rutile-type O2Si
functional: PBEsol+D3
remark: doubtful: it includes the strain energy of another functional's geometry
ΔE relative to C2/c: -21.27 meV atom⁻¹